PBE predicts that the tantalum oxide Ta2O5 in Cmmm, #65 (+1.6% (001) biaxial strain) has an energy relative to the unstrained cell of 12.06 meV/atom and a mean in-plane stress, positive in tension of 8.149 GPa.
LDA predicts that the zinc lead oxide ZnPbO2 in P4mm, #99 (under uniaxial strain of -1% in the [100] direction) has an energy relative to the unstrained cell of 0.120 meV/atom and a uniaxial stress, positive in tension of -0.129 GPa.
PBEsol gives the strontium zirconium titanium oxide Sr3ZrTi2O9 in P4/mmm, #123 (+1% (110) biaxial strain) an energy relative to the unstrained cell of 2.463 meV/atom and a mean in-plane stress, positive in tension of 3.333 GPa.
Stillinger-Weber (force field) predicts that the cadmium mercury sulfide Cd2HgS3 in I-4m2, #119 (-1% (001) biaxial strain) has an energy relative to the unstrained cell of 1.693 meV/atom and a mean in-plane stress, positive in tension of -1.097 GPa.
SevenNet-l3i5 (machine-learned potential) gives the Co-Al compound CoAl in P213, #198 (under uniaxial strain of -0.5% in the [001] direction) an energy relative to the unstrained cell of 0.182 meV/atom and a uniaxial stress, positive in tension of -0.946 GPa.
SevenNet-0 (machine-learned potential) predicts that CrNiTe2 in P-3m1 (+3% uniaxial strain along [11-20], other dimensions held) has an energy relative to the unstrained cell of 4.925 meV/atom and a uniaxial stress, positive in tension of 2.540 GPa.
SevenNet-0+D3(BJ) (machine-learned potential) predicts that the hafnium zirconium titanium oxide Hf2ZrTiO8 in P2/m, #10 (under uniaxial strain of +1.5% in the [001] direction) has an energy relative to the unstrained cell of 0.969 meV/atom and a uniaxial stress, positive in tension of 1.744 GPa.
PBEsol predicts that zinc-blende CdS in F-43m (+3% shear strain between [001] and [110]) has an energy relative to the unstrained cell of 1.821 meV/atom and a shear stress of 0.788 GPa.